Simulation summary

BaNiUS4 (space group P-1) by r2SCAN => E_hull 59 meV/atom, E_coh per atom 5.03 eV atom⁻¹, calculated density 5.70 g/cm^3, energy of formation including the spin-orbit interaction -1.607 eV atom⁻¹
C12H17BO4S (space group P-1, #2) by r2SCAN+rVV10 => E_hull 194 meV/atom, E_coh per atom 4.71 eV atom⁻¹, calculated density 1.41 g/cm^3